Simulation summary

| Compound | Symmetry | Theory | Result |
|---|---|---|---|
| Ca2NiAu | Amm2 | r2SCAN meta-GGA | bulk modulus B0 50 GPa |
| MoCrAl3Si | C2 | r2SCAN meta-GGA | fully quasi-harmonic mean linear thermal expansivity at T = 300 K computed with r2SCAN 11.2 10⁻⁶/K; r²SCAN fraction of the positive part of CTE(300 K) compensated by modes with γi < 0 0.00 % |